DFT results

Q: What does r2SCAN meta-GGA give for Ta7NbPt2 (Amm2)?
A: The average distance from Ta to its 14 nearest neighbors is 3.036 angstrom.

Q: What does r2SCAN meta-GGA give for Ti₃TaNb₂W₃Al₃ (Cmm2)?
A: The average distance from Ta to its 14 nearest neighbors is 2.967 angstrom.